tetragonal Mg2BaSi2 (I4/mmm), cell and coordinates from the r²SCAN meta-GGA by r2SCAN+SOC + Boltzmann transport with a constant mean free path (remark: the same calculation in r2SCAN missed its lab check) → single-band carrier concentration at 295 K from the absolute value of the mean RH 0.727 ×10²² cm⁻³, Hall mobility per nanometre of carrier mean free path (T = 295 K) 1.32 cm²/(V s)
zinc-blende-structured Al0.75Sc0.25N with 4.17 compensating cation vacancies per 100 cation sites and 4.17 compensating N vacancies per 100 N sites, zero stress, one Al34Sc12N46 special quasirandom structure (SQS) by r²SCAN (remark: not checked against measurements) → ΔE relative to wurtzite 114.5 meV per formula unit
wurtzite GaN (P63mc), P on N's site next to a vacancy of N, charge +1 by r²SCAN → Bader charge on a single Ga atom at 3.6 Å from the defect centre 1.45 e, average Bader charge of 3 N atoms 4.2 Å from the defect center -1.60 e, Bader charge on a single N atom at 4.7 Å from the defect centre -1.60 e
O vacancy near the interface of orthorhombic Hf0.5Zr0.5O2(100) on amorphous Al2O3, 0.7 Å into the amorphous Al2O3 from interface 1, total charge 0, reaction: the O vacancy + H2 → 2 H on its cations by r²SCAN (remark: one path at one site in one model; may include a change elsewhere in the stack; not checked against measurements) → energy of the final state with respect to the neutral site plus free H2 -1.32 eV
process ReF5(g) + e⁻ → ReF4(g) + F⁺(g) + 2e⁻ by r2SCAN-D4//ωB97X-D3(BJ) (remark: not checked against measurements) → thermochemical threshold Eth(0 K) 21.78 eV
hydrogen-terminated silicon (100)-(2×1) with one hydrogen atom at each end of every dimer, band of the symmetric C-H stretch of CH3 bonded to C (3 modes per cell) at the reacting site after the step Si-H* + Hf(NEtMe)4 → Si-Hf(NEtMe)3* + HNEtMe, simulation cell of 1.2 nm² by rev-vdW-DF2 (remark: not checked against measurements; the product may have lower forms) → infrared intensity per cell for polarization perpendicular to the surface 23 km/mol
gas-phase reaction NbF5(OMe2) → NbF5 + Me2O by a collision-limit estimate on r2SCAN-D4//PBE0-D3(BJ) (remark: not checked against measurements) → log₁₀ of the upper-bound high-pressure-limit rate coefficient in s⁻¹ at 200 °C 7.6, log₁₀ of the upper-bound high-pressure-limit rate coefficient in s⁻¹ at 300 °C 9.4, log₁₀ of the upper-bound high-pressure-limit rate coefficient in s⁻¹ at 400 °C 10.5
θ-Al2O3, complex of a H interstitial and a H interstitial, energetically preferred configuration in each charge state by HSE (remark: the pair may not be bound; not checked against measurements) → change in charged-state formation energy at EF = VBM, q = +2, hydrostatic ΔV/V = -1.5% 106 meV, change in charged-state formation energy at EF = VBM, q = +2, hydrostatic ΔV/V = +1.5% -106 meV, formation enthalpy change of the defect in charge state +2 with -2% equibiaxial strain in the (001) plane, Fermi energy at the valence-band edge 310 meV, formation enthalpy change of the defect in charge state +2 with +2% equibiaxial strain in the (001) plane, Fermi energy at the valence-band edge -263 meV, ΔEf (q = +2, EF = E_VBM) at -1% strain under uniaxial stress along [100] 62 meV, ΔEf (q = +2, EF = E_VBM) at +1% strain under uniaxial stress along [100] -60 meV
monoclinic ZnGaInO4 (P2/m), complex of Al incorporated on the Ga sublattice and an O self-interstitial, row arrangement of Ga and Zn, net charge 0, at the O position 1.94 Å from 1 Ga and 2.21 to 2.23 Å from 3 In by r²SCAN → average Bader charge of 2 O atoms 3.4 Å from the defect center -1.28 e, average Bader charge of 2 In atoms 3.5 Å from the defect center 1.94 e, Bader charge on a single Ga atom at 3.5 Å from the defect centre 1.94 e, average Bader charge of 2 Zn atoms 3.8 Å from the defect center 1.33 e, Bader charge on a single O atom at 3.9 Å from the defect centre -1.28 e, average Bader charge of 2 O atoms 4.2 Å from the defect center -1.31 e
Nb5Ni4P4 (I4/m), r2SCAN structure by GGA-PBEsol → average Fermi velocity 2.65 ×10⁵ m/s
W(110) under 3% of biaxial compression by RPBE → electron work function 4.8 eV
interstitial H near the interface of SiO2 on 4H-SiC(1-100), 2.9 Å into the 4H-SiC from interface 1, bonded to 1 C + 1 Si at charge +1, bonded to 3 Si at charge -1, Fermi level at the VBM of 4H-SiC, against H2 molecules by HISS (remark: one site in one model; not checked against measurements) → ΔHf (q = +1) 0.12 eV, ΔHf (q = 0) 2.94 eV
TiN(111), with a full layer of O in the places of the next N, after adsorbing 19.4 Cl per nm², 0.93 nm² cell by r2SCAN+rVV10 (remark: a rebuilt layer, which a real surface needn't reach) → Φ 6.45 eV, Φ(modified) − Φ(unmodified) 0.81 eV
w-AlN:Yb with Yb at 8.33% of cation sites, fully relaxed, one Al44Yb4N48 SQS, uniform switching through the layered hexagonal (P6_3/mmc) structure by DFT-LDA (remark: not checked against measurements) → ferroelectric switching energy barrier 171.3 meV per formula unit, end-point energy difference of the switching path (final minus initial) at fixed dopant arrangement 0.3 meV per formula unit, ½ΔP on switching, c-axis component 128.6 μC/cm2
zinc- and hafnium-codoped wurtzite AlN, with 16.7% and 16.7% of cation sites occupied, respectively, (0001) growth plane, -1% biaxial strain, disorder represented by a single quasi-random Al32Zn8Hf8N48 supercell by DFT-LDA (remark: the same calculation in r2SCAN+rVV10 missed its lab check) → electromechanical coupling coefficient k_t² 11.4 %
clean (110) surface of RuAl, Ta atom (in Cl4Ta; bonded to 4 Cl, and to 2 Ru and 2 Al of the surface) of reacted TaCl5 (split into Cl4Ta (on Al and Ru) and Cl (on Al and Ru)), at a coverage of 1.00/nm² by RPBE ΔSCF on r2SCAN+rVV10 geometries (remark: not checked against measurements; other products may be lower; less sure for a transition metal in a compound) → Ta 4f7/2 chemical shift from tantalum bonded to 5 Cl in the free TaCl5 molecule, vacuum-referenced by adding the adsorbate-free surface's work function -4.66 eV
gas-phase ion-pair formation e⁻ + RhCp(CO)(N2) → RhCp(N2)⁻ + CO⁺ + e⁻ by PBE0-D3(BJ)//ωB97X-D3(BJ) (remark: not checked against measurements) → thermochemical threshold Eth(0 K) 15.09 eV
GaP, complex of O incorporated on the P sublattice and Zn incorporated on the Ga sublattice, overall spin moment 1 μB when the defect charge is -1, 0 μB when it is -2 by HISS + one-dimensional multiphonon theory with HSE06 coupling (remark: one charge is never the lowest (negative U); the pair isn't bound at some charges; one vibration describes it poorly; from an extrapolated curve; other routes probably dominate; such values missed their lab check badly, and real capture can be far faster) → hole capture cross section by direct multiphonon emission at 300 K for the defect in charge state -2 2.1e-19 cm²
cubic Rh (Fm-3m), Cl trapped at a vacancy, exposed to Cl2 gas at 1 bar, equilibrium vacancy population, compound formation suppressed by PBEsol on rescaled r2SCAN geometries (remark: not checked against measurements) → log₁₀ solubility of Cl (Cl/host atomic ratio) at 100 °C -41.8, log₁₀ solubility of Cl (Cl/host atomic ratio) at 400 °C -24.4, log₁₀ solubility of Cl (Cl/host atomic ratio) at 800 °C -16.3
the reaction SiClF2* → SiF2* + Cl* on Si-terminated tetragonal WSi2(112) by rev-vdW-DF2 (remark: not checked against measurements) → ΔE of reaction with adsorbates at infinite separation -0.23 eV
monoclinic Al3YN4 (Cm), S incorporated on the N sublattice, atomically ordered alloy, substitution at the 2a Wyckoff site, 4 neighbouring Al atoms, average site–Al distance 2.02 Å by DD-RSH-CAM + a hydrogenic model with r2SCAN's band mass (remark: this method missed its lab check) → transition level ε(+/0) measured from the VBM 4.23 eV, donor ionization energy (+/0) 0.04 eV
cubic NiSi2 (Fm-3m), free-standing 0.62 nm thick (111) film, 6-atomic-layer slab, both surfaces Si-terminated, unrelaxed spacing of 0.78 Å to the subsurface Ni layer, ordered H adlayer (8 atoms/nm²) on the top surface, T = 300 K, transport along [1-21] by r²SCAN (remark: not checked against measurements; magnetic here, unlike the bulk, perhaps spuriously) → G_ball/W 4.27 G₀/nm, ballistic conductance per unit cross-sectional area 0.533 ×10¹⁵ S/m², ballistic conductance per area normalized to the bulk value 0.932, CRTA conductivity divided by the bulk value at identical τ 0.906, majority-spin ballistic conductance fraction G_maj/(G_maj + G_min) 38 %
isolated system of one neutral cesium atom and one neutral gold atom, lowest-energy state found, with respect to the isolated atoms by scalar-relativistic CCSD(T) (remark: not checked against measurements) → interaction energy ΔE_int at 0.45 Å 6384.8 eV, interaction energy ΔE_int at 0.5 Å 4631.5 eV, interaction energy ΔE_int at 0.6 Å 2595.8 eV, interaction energy ΔE_int at 0.7 Å 1506.7 eV, interaction energy ΔE_int at 0.9 Å 573.8 eV, interaction energy ΔE_int at 1 Å 361.9 eV
one F atom replacing N in the TiN(111)/o-Hf0.5Zr0.5O2/TiN(111) structure with 5.6 added O per nm², in the electrode, 1.0 Å from interface 1, coordinated by 6 Ti, 6.3×10¹³ cm⁻² by r²SCAN (remark: one site in one model; the oxide holds a little charge at the Fermi level; only its sign was checked against measurements) → shift in electron barrier height (positive if the EWF increases) 0.03 eV